Calculated properties

| Compound | Space group | System | Method | Result |
|---|---|---|---|---|
| Nb8Au(110) surface | I4/mmm | 20.5 Å thick film | HSE06 | near-Fermi-level density of states (DOS, window half-width ≈ 0.2 eV) 0.810 states/eV per atom |
| Ba2MgSn6 | P-3m1 | (11-20) surface, 13.9 Å film | vdW-DF | near-Fermi-level density of states (DOS, window half-width ≈ 0.2 eV) 0.436 states/eV per atom |
| Y2ScIn2(100) surface | P4/mbm | 3.9 Å thick film | r2SCAN+D3(BJ) | near-Fermi-level density of states (DOS, window half-width ≈ 0.2 eV) 1.814 states/eV per atom |
| hematite (Fe2O3) | - | (11-20) slab, 9.4 Å thick film | PBEsol | near-Fermi-level density of states (DOS, window half-width ≈ 0.2 eV) 0.696 states/eV per atom; spin polarisation of the electronic states near the Fermi level -72.64 %; largest local magnetic moment (spin contribution) 2.343 Bohr magnetons |
| Ti4MoN4 | I4/m | (100) surface, 13.2 Å film | PBEsol | near-Fermi-level density of states (DOS, window half-width ≈ 0.2 eV) 0.461 states/eV per atom |
| Co3AgCu2(11-20) surface | P3m1 | 7.7 Å thick film | optB88-vdW | near-Fermi-level density of states (DOS, window half-width ≈ 0.2 eV) 0.893 states/eV per atom; spin polarisation of the electronic states near the Fermi level -61.52 %; largest local magnetic moment (spin contribution) 1.865 Bohr magnetons |
| HfNbWC3(11-20) surface | P3m1 | 6.3 Å thick film | vdW-DF2 | near-Fermi-level density of states (DOS, window half-width ≈ 0.2 eV) 0.551 states/eV per atom |
| Sc2Pd3Au4 | C2/m | - | r2SCAN | near-Fermi-level density of states (DOS, window half-width ≈ 0.2 eV) 0.479 states/eV per atom |
| Y6Al2C(111) surface | Fm-3m | 22.1 Å thick film | HSE06 | near-Fermi-level density of states (DOS, window half-width ≈ 0.2 eV) 0.555 states/eV per atom |
| Ti2VSe6 | C2/m | 2D slab, number of layers: 2 | mBEEF | near-Fermi-level density of states (DOS, window half-width ≈ 0.2 eV) 0.350 states/eV per atom; spin polarisation of the electronic states near the Fermi level 65.55 %; largest local magnetic moment (spin contribution) 1.658 Bohr magnetons |
| Hf3NbN4 | R-3m | - | optPBE-vdW | near-Fermi-level density of states (DOS, window half-width ≈ 0.2 eV) 0.339 states/eV per atom |
| Hf3NbAl2C2 | P3m1 | - | optB88-vdW | near-Fermi-level density of states (DOS, window half-width ≈ 0.2 eV) 0.330 states/eV per atom |
| Ag2CuSbTe4(100) surface | I-42m | 12.4 Å thick film | r2SCAN | near-Fermi-level density of states (DOS, window half-width ≈ 0.2 eV) 0.438 states/eV per atom |
| Ca3Zn(100) surface | Pnma | 7.9 Å thick film | r2SCAN | near-Fermi-level density of states (DOS, window half-width ≈ 0.2 eV) 1.015 states/eV per atom |
| V2WRh | P4/mmm | - | HISS+SOC | near-Fermi-level density of states (DOS, window half-width ≈ 0.2 eV) 0.775 states/eV per atom |
| Ti3Sb(101) surface | I4/mcm | 9.3 Å thick film | HSE06 | near-Fermi-level density of states (DOS, window half-width ≈ 0.2 eV) 0.559 states/eV per atom |